Computed values

CuSb2Yb (space group P4/nmm)
functional: DFT-r2SCAN
wavelength (dip in reflectance): 490 nm
reflectance (dip in reflectance): 30 %

Al5Zn4 (space group I4/mmm)
functional: DFT-r2SCAN
wavelength (dip in reflectance): 660 nm
reflectance (dip in reflectance): 70 %

BaGeInIr (space group P4/nmm)
functional: DFT-r2SCAN
wavelength (dip in reflectance): 420 nm
reflectance (dip in reflectance): 34 %

CrHPd3 (space group Pm-3m)
functional: DFT-r2SCAN
wavelength (dip in reflectance): 450 nm
reflectance (dip in reflectance): 42 %

Ag3GaSr2 (space group Pmm2)
functional: DFT-r2SCAN
wavelength (dip in reflectance): 670 nm
reflectance (dip in reflectance): 57 %

Cu4RuZr5 (space group P4/mmm)
functional: DFT-r2SCAN
wavelength (dip in reflectance): 390 nm
reflectance (dip in reflectance): 39 %

Mo2FeGaN (space group P4/mmm)
functional: DFT-r2SCAN
wavelength (dip in reflectance): 670 nm
reflectance (dip in reflectance): 56 %

LaPPd5 (space group P4/mmm)
functional: DFT-r2SCAN
wavelength (dip in reflectance): 690 nm
reflectance (dip in reflectance): 49 %

La2Pd4AuSi3 (space group P-4m2)
functional: DFT-r2SCAN
wavelength (dip in reflectance): 530 nm
reflectance (dip in reflectance): 44 %

V3Mn2Al (space group P4mm)
functional: DFT-r2SCAN
wavelength (dip in reflectance): 620 nm
reflectance (dip in reflectance): 52 %

Ag8Au3 (space group C2/m)
functional: DFT-r2SCAN
wavelength (dip in reflectance): 410 nm
reflectance (dip in reflectance): 29 %

Mg3CuGa3Ge2 (space group P-62m)
functional: DFT-r2SCAN
wavelength (dip in reflectance): 500 nm
reflectance (dip in reflectance): 60 %

Nb2Pt3 (space group Immm)
functional: DFT-r2SCAN
wavelength (dip in reflectance): 510 nm
reflectance (dip in reflectance): 51 %

FInNb4O5 (space group P4/mmm)
functional: DFT-r2SCAN
wavelength (dip in reflectance): 470 nm
reflectance (dip in reflectance): 25 %

BiC2Sc4 (space group R-3m)
functional: DFT-r2SCAN
wavelength (dip in reflectance): 440 nm
reflectance (dip in reflectance): 35 %

BaLa2N6Ta2 (space group I4/mmm)
functional: DFT-r2SCAN
wavelength (dip in reflectance): 630 nm
reflectance (dip in reflectance): 27 %